First-principles data

With r2SCAN, we obtain for Sr$_3$Cu$_2$Zn$_2$As$_4$ (P$\bar{3}$m1) an average on-site harmonic force constant for strontium of 75 N/m, an average on-site harmonic force constant for copper of 76 N/m, an average on-site harmonic force constant for zinc of 71 N/m and an average on-site harmonic force constant for arsenic of 114 N/m.
With r2SCAN, we obtain for Mg$_2$NbN$_3$ (C2/c) an average on-site harmonic force constant for magnesium of 157 N/m, an average on-site harmonic force constant for niobium of 493 N/m and an average on-site harmonic force constant for nitrogen of 251 N/m.
With r2SCAN, we obtain for Pr$_2$O$_2$Se (praseodymium oxyselenide) (P$\bar{3}$m1) an average on-site harmonic force constant for praseodymium of 192 N/m, an average on-site harmonic force constant for oxygen of 137 N/m and an average on-site harmonic force constant for selenium of 100 N/m.
Calculations on Zn$_2$MnAl$_3$S$_8$ (R$\bar{3}$m) with r2SCAN yield an average on-site harmonic force constant for zinc of 102 N/m, an average on-site harmonic force constant for manganese of 150 N/m, an average on-site harmonic force constant for aluminum of 137 N/m and an average on-site harmonic force constant for sulfur of 146 N/m.
With r2SCAN, we obtain for CdV$_2$O$_6$ (cadmium metavanadate) (C2/m) an average on-site harmonic force constant for cadmium of 130 N/m, an average on-site harmonic force constant for vanadium of 676 N/m and an average on-site harmonic force constant for oxygen of 253 N/m.
With r2SCAN, we obtain for Co$_8$Al (I4/mmm) an average on-site harmonic force constant for cobalt of 164 N/m and an average on-site harmonic force constant for aluminum of 151 N/m.
Calculations on Co$_3$V$_2$O$_8$ (cobalt(II) orthovanadate) (Cmc2$_1$) with r2SCAN+U yield an average on-site harmonic force constant for cobalt of 167 N/m, an average on-site harmonic force constant for vanadium of 722 N/m and an average on-site harmonic force constant for oxygen of 227 N/m.
With r2SCAN, we obtain for gamma-copper divanadate an average on-site harmonic force constant for copper of 203 N/m, an average on-site harmonic force constant for vanadium of 724 N/m and an average on-site harmonic force constant for oxygen of 247 N/m.